Computed values

formula; case; theory; remark; ¹¹⁵In C_Q [MHz]; ηQ
amorphous InGaZnO4; "In atom (with a share of the trapped electrons; neighbours O at 2.13, 2.19, 2.20 and 2.51 Å; nearest metal Zn at 2.75 Å; 3.85 Å from the defect) at an O vacancy holding one H (charge -1; as H on metal; the missing O was bonded to 1 Ga and 2 Zn; nearest metals Ga at 1.7 Å, Zn at 1.9 Å, Zn at 2.1 Å, Ga at 3.2 Å and Ga at 3.6 Å)"; LAK on r2SCAN geometries; "such values missed their lab check, which had only other elements; a learned potential made the glass; it may ionize in a larger cell; metals trap two of the electrons, and in HSE06 such forms are almost never as stable as charge +1"; -300; 0.40